Calculated properties

Within RPBE//rev-vdW-DF2, the reaction Ru(acac)2(CO)2* → Ru(acac)2(CO)* + CO* on Al-terminated RuAl(100) precovered with 1.9 acac per nm² (1.61 nm² cell, acac: acetylacetonate) (remark: the barrier may be too high, as the path starts above the reactants' lowest state; the saddle has no imaginary mode on a rigid slab; the reactant is unbound in this method, so this means little) is found to have an activation energy (Ea) relative to the adsorbed reactant state of 1.22 eV.